{"compound": "MgScCu4", "space_group": "F-43m, cubic", "system": "-1% uniaxial strain along [111]", "method": "PBEsol", "electronic density of states near the Fermi level (within about 0.2 eV) [states/eV per atom]": 0.529, "strain-induced change in total energy [meV atom⁻¹]": 0.861, "stress along the uniaxial loading direction (positive for tension) [GPa]": -1.931}
{"compound": "TaSi2C3", "space_group": "Imm2, orthorhombic", "method": "PET-OMat-S (machine-learned potential)", "remark": "without LO-TO splitting", "highest optical phonon frequency at Γ [cm⁻¹]": 749}